Simulation summary

TiVMn2As4 (P2/m) | r2SCAN | Ti 3d PDOS per atom integrated over occupied states 2.9 | barycentre of the filled part of the Ti 3d band referenced to the Fermi energy -2.27 eV | V 3d PDOS per atom integrated over occupied states 3.9 | barycentre of the filled part of the V 3d band referenced to the Fermi energy -1.98 eV | Mn 3d PDOS per atom integrated over occupied states 5.5 | barycentre of the filled part of the Mn 3d band referenced to the Fermi energy -3.38 eV
K₅AsS₄Br₂ (Amm2, No. 38) | r2SCAN+rVV10 | occupied S 3p band center relative to the valence band maximum -1.35 eV | Br 4p PDOS per atom integrated over occupied states 5.8 | occupied Br 4p band center relative to the valence band maximum -1.84 eV
TiVGeN (P-3m1) | r2SCAN | V–N nearest-neighbor distance 2.02 Å | Ti–N nearest-neighbor distance 2.09 Å | V–Ge nearest-neighbor distance 2.64 Å
HfZn₂₂ (Fd3̄m, No. 227) | r2SCAN | mean Bader basin volume V_Bader of Hf 15.3 Å^3 | mean Bader basin volume V_Bader of Zn 14.5 Å^3